Computed values

| Compound | Symmetry | Method | Remark | Energy of mixing ΔE_mix (reference states: Cd2Hg2ZnS5 and Cd2Hg2ZnSe5, both in space group Cm) [meV atom⁻¹] |
|---|---|---|---|---|
| Cd2Hg2ZnSe4S | #8 | PBEsol+D3 | doubtful: it includes the strain energy of another functional's geometry | 1.769 |